According to rev-vdW-DF2, Ni2Ag3 in Immm (on the lattice of Ni2Cu3) has a density of states within about 0.2 eV of the Fermi level of 0.775 states/eV per atom.